When indium ruthenium fluoride (InRuF6) (space group R-3) is calculated with r²SCAN and HSE06, the static dielectric constant κ is 5.
When C18H16N14O2Zn (space group P-1) is calculated with r²SCAN and r²SCAN+rVV10, the static dielectric constant κ is 4.
When Ba3Ta6Si4O26 (space group P-62m) is calculated with r2SCAN, the static dielectric constant κ is 55.
We ran r2SCAN on PrKP4O12 (space group P21) and found that its static dielectric constant κ is 6.
When ZnSbF7 (space group Imma) is calculated with r2SCAN, the static dielectric constant κ is 5.
When La2W3O12 (space group C2/c) is calculated with r2SCAN, the static dielectric constant κ is 11.
When mercury tungsten oxide (Hg2WO4) (space group C2/c) is calculated with r2SCAN, the static dielectric constant κ is 16.
When SnFeZnLaO6 (space group Pc) is calculated with r²SCAN+U and HSE06, the static dielectric constant κ is 19.
We ran r2SCAN on ZrAsO4F (space group C2/m) and found that its static dielectric constant κ is 12.
In experiments on Pb2MgWO6 (Pnma), the static permittivity is 140 (ceramic, 298 K, approximate value). We ran r2SCAN on Pb2MgWO6 (space group Pnma) and found that its static dielectric constant κ is 66.
When LiH2PO4 (space group Pna21) is calculated with r2SCAN, the static dielectric constant κ is 5.
When silver copper iron oxide (AgCuFe2O4) (space group P-6m2) is calculated with r²SCAN+U and HSE06, the static dielectric constant κ is 14.